{"formula": "α-cristobalite SiO2(101) with 2.4 OSiMe3 and 2.4 OH per nm²", "case": "C atom (in a molecule with no bond to the surface; bonded to 2 H, N and C) of intact adsorbed (3-aminopropyl)triethoxysilane, coverage 0.61 per nm²", "xc": "PBEsol ΔSCF on r²SCAN+rVV10 geometries", "remark": "its lab check passed, but had no case like this; one of several forms of this termination", "core-level C 1s binding energy (from the vacuum level of the adsorbate-free surface, calibrated to one measured line) [eV]": 290.41}
{"formula": "fluorinated m-HfO2(001) with 7.6 bridging F/nm²", "case": "C atom (in C5HF6O2; bonded to 3 F and C; C-F 1.32 to 1.39 Å, C-C 1.55 Å) of reacted hexafluoroacetylacetone (enol) (split into C5HF6O2 (on Hf) and H (on O)), at a coverage of 0.95/nm²", "xc": "r²SCAN ΔSCF on r²SCAN+rVV10 geometries", "remark": "its lab check passed, but had no case like this; one of several forms of this termination; the surface is metastable, as it has a lower form; other products may be lower; less sure, as electrons probably drifted into a level that the hole pulls down", "core-level C 1s binding energy (from the vacuum level of the adsorbate-free surface, calibrated to one measured line) [eV]": 298.44}
{"formula": "hydroxylated α-Al2O3(0001), with 5.1 terminal OH and 5.1 bridging OH per nm²", "case": "C atom (in C2H8N, which has no bond to the surface; bonded to 3 H and N; one of 2 alike) of reacted HNMe2 (turned into C2H8N (with H from the slab, with no bond to the surface)), coverage 0.73 per nm²", "xc": "PBEsol ΔSCF on r²SCAN+rVV10 geometries", "remark": "other products may be lower", "core-level C 1s binding energy (from the vacuum level of the adsorbate-free surface, calibrated to one measured line) [eV]": 292.42}